First-principles data

| Formula | Theory | Remark | Result |
|---|---|---|---|
| amorphous hafnium barium lanthanum oxide (Ba/(Hf+Ba+La) = 0.34, La/(Hf+Ba+La) = 0.26) | r2SCAN with HSE06's shift | a learned potential made the glass | calculated Tauc gap 5.12 eV; n(633 nm) 1.971 |
| amorphous Ta34Ge30Ti26Zr10 oxide | DFT-r2SCAN | a learned potential made the glass | static relative permittivity 14.5 |
| amorphous Ge44Sb21S23Se12 | r2SCAN with HSE06's shift | a learned potential made the glass | n(1550 nm) 4.197 |
| amorphous Hf59La41 oxide | DFT-r2SCAN | a learned potential made the glass | static relative permittivity 21.7 |
| a-AlSiLaON (22.4 at.% Al, 12.2 at.% Si, 6.1 at.% La, 43.9 at.% O and 15.4 at.% N) | r2SCAN+rVV10 | a learned potential made the glass | mass density (ρ) 3.649 g cm⁻³; elastic modulus (E) 117 GPa; average cation coordination number 4.56; mean bond length ⟨d⟩ 1.952 angstrom; formation energy -2.69 eV per atom |
| Co–Hf–B metallic glass (71 at.% Co, 14 at.% Hf and 15 at.% B) | DFT-r2SCAN | a learned potential made the glass | mass density (ρ) 9.975 g cm⁻³; CN_avg 12.1; mean bond length ⟨d⟩ 2.520 angstrom; formation energy -0.0800 eV per atom |
| amorphous aluminum lanthanum tantalum oxide (La/(Al+La+Ta) = 0.34, Ta/(Al+La+Ta) = 0.15) | DFT-r2SCAN | a learned potential made the glass | static relative permittivity 15.5 |
| amorphous hafnium aluminum lanthanum zirconium oxide (Al/(Hf+Al+La+Zr) = 0.2, La/(Hf+Al+La+Zr) = 0.2, Zr/(Hf+Al+La+Zr) = 0.2) | r2SCAN with HSE06's shift | a learned potential made the glass | calculated Tauc gap 5.36 eV; n(633 nm) 2.034 |
| a-(In0.56Ga0.44)2O3 | DFT-r2SCAN | a learned potential made the glass | static relative permittivity 15.5 |
| amorphous As31Ge27Te42 | r2SCAN+rVV10 | a learned potential made the glass | mass density (ρ) 5.231 g cm⁻³; elastic modulus (E) 24.8 GPa; CN_avg 2.88; mean bond length ⟨d⟩ 2.589 angstrom; formation energy 0.0748 eV per atom |
| a-CaAlSiON (15.1 at.% Ca, 14.2 at.% Al, 13.8 at.% Si, 42.7 at.% O and 14.2 at.% N) | r2SCAN+rVV10 | a learned potential made the glass | mass density (ρ) 2.917 g cm⁻³; elastic modulus (E) 109 GPa; average cation coordination number 4.83; mean bond length ⟨d⟩ 2.054 angstrom; formation energy -2.71 eV per atom |
| a-GeSbSe (atomic ratio Ge:Sb:Se = 25:25:50) | r2SCAN+rVV10 | a learned potential made the glass | mass density (ρ) 5.083 g cm⁻³; elastic modulus (E) 25.9 GPa; CN_avg 2.82; mean bond length ⟨d⟩ 2.566 angstrom; formation energy -0.126 eV per atom |
| a-SiBON (22 at.% Si, 15.9 at.% B, 51 at.% O and 11.2 at.% N) | r2SCAN+rVV10 | a learned potential made the glass | mass density (ρ) 2.179 g cm⁻³; elastic modulus (E) 65.2 GPa; average cation coordination number 3.56; mean bond length ⟨d⟩ 1.556 angstrom; formation energy -2.40 eV per atom |
| a-SiMgON (27 at.% Si, 15.2 at.% Mg, 34.6 at.% O and 23.1 at.% N) | DFT-r2SCAN | a learned potential made the glass | formation energy -2.116 eV per atom |
| amorphous Sn58Zn34Zr8 oxide | r2SCAN+rVV10 | a learned potential made the glass | mass density (ρ) 6.268 g cm⁻³; elastic modulus (E) 119 GPa; average cation coordination number 5.34; mean bond length ⟨d⟩ 2.047 angstrom; formation energy -1.88 eV per atom |
| amorphous Si59B23La18 oxide | r2SCAN with HSE06's shift | a learned potential made the glass | n(633 nm) 1.583 |
| amorphous silicon calcium oxide (Ca/(Si+Ca) = 0.21) | r2SCAN+rVV10 | a learned potential made the glass | mass density (ρ) 2.431 g cm⁻³; elastic modulus (E) 64.9 GPa; average cation coordination number 4.36; mean bond length ⟨d⟩ 1.828 angstrom; formation energy -3.05 eV per atom |
| a-Si–Te (13 at.% Si and 87 at.% Te) | r2SCAN with HSE06's shift | a learned potential made the glass; this method failed a lab check: Tauc gap, between like materials | calculated Tauc gap 0.679 eV |
| a-ITZO (In:Zn:Sn = 61:28:11) | r2SCAN+rVV10 | a learned potential made the glass | mass density (ρ) 6.601 g cm⁻³; elastic modulus (E) 109 GPa; average cation coordination number 5.33; mean bond length ⟨d⟩ 2.115 angstrom; formation energy -1.72 eV per atom |
| a-Ge–Si–Se–S (33 at.% Ge, 8 at.% Si, 29 at.% Se and 30 at.% S) | DFT-r2SCAN | a learned potential made the glass | static relative permittivity 12.8 |
| amorphous gallium magnesium aluminum zinc oxide (Mg/(Ga+Mg+Al+Zn) = 0.3, Al/(Ga+Mg+Al+Zn) = 0.2, Zn/(Ga+Mg+Al+Zn) = 0.2) | r2SCAN with HSE06's shift | a learned potential made the glass | n(633 nm) 1.780 |
| amorphous niobium germanium titanium oxide (Ge/(Nb+Ge+Ti) = 0.17, Ti/(Nb+Ge+Ti) = 0.13) | r2SCAN+rVV10 | a learned potential made the glass | mass density (ρ) 4.086 g cm⁻³; elastic modulus (E) 66.7 GPa; average cation coordination number 5.23; mean bond length ⟨d⟩ 1.911 angstrom; formation energy -2.71 eV per atom |
| amorphous tin indium silicon hafnium oxide (In/(Sn+In+Si+Hf) = 0.31, Si/(Sn+In+Si+Hf) = 0.23, Hf/(Sn+In+Si+Hf) = 0.09) | r2SCAN with HSE06's shift | a learned potential made the glass | calculated Tauc gap 3.08 eV; n(633 nm) 1.938 |
| a-As–Sb–Se–S (40 at.% As, 18 at.% Sb, 29 at.% Se and 13 at.% S) | r2SCAN+rVV10 | a learned potential made the glass | mass density (ρ) 4.632 g cm⁻³; elastic modulus (E) 18.8 GPa; CN_avg 2.61; mean bond length ⟨d⟩ 2.508 angstrom; formation energy -0.0417 eV per atom |
| a-Sb–Te–Se (8 at.% Sb, 64 at.% Te and 28 at.% Se) | r2SCAN+rVV10 | a learned potential made the glass | mass density (ρ) 5.454 g cm⁻³; elastic modulus (E) 19.3 GPa; CN_avg 2.25; mean bond length ⟨d⟩ 2.729 angstrom; formation energy 0.0618 eV per atom |
| amorphous hafnium germanium oxide (Hf0.74Ge0.26O2) | r2SCAN+rVV10 | a learned potential made the glass | mass density (ρ) 8.181 g cm⁻³; elastic modulus (E) 135 GPa; average cation coordination number 5.97; mean bond length ⟨d⟩ 2.049 angstrom; formation energy -3.20 eV per atom |
| amorphous silicon boron aluminum oxide (B/(Si+B+Al) = 0.32, Al/(Si+B+Al) = 0.1) | r2SCAN with HSE06's shift | a learned potential made the glass | calculated Tauc gap 7.63 eV; n(633 nm) 1.472 |
| amorphous Al59Si22Zr19 oxide | r2SCAN+rVV10 | a learned potential made the glass | mass density (ρ) 3.432 g cm⁻³; elastic modulus (E) 123 GPa; average cation coordination number 4.78; mean bond length ⟨d⟩ 1.862 angstrom; formation energy -3.21 eV per atom |
| amorphous niobium tungsten tellurium oxide (Nb/(Nb+W+Te) = 0.07, W/(Nb+W+Te) = 0.05) | DFT-r2SCAN | a learned potential made the glass | static relative permittivity 24.0 |
| a-Ge–Te–Se (35 at.% Ge, 34 at.% Te and 31 at.% Se) | r2SCAN with HSE06's shift | a learned potential made the glass | n(1550 nm) 3.691 |
| a-Sn–Ge–Se (14 at.% Sn, 29 at.% Ge and 57 at.% Se) | r2SCAN with HSE06's shift | a learned potential made the glass; this method failed a lab check: Tauc gap, between like materials | calculated Tauc gap 1.32 eV |
| amorphous tantalum barium niobium oxide (Ba/(Ta+Ba+Nb) = 0.32, Nb/(Ta+Ba+Nb) = 0.09) | DFT-r2SCAN | a learned potential made the glass | static relative permittivity 15.2 |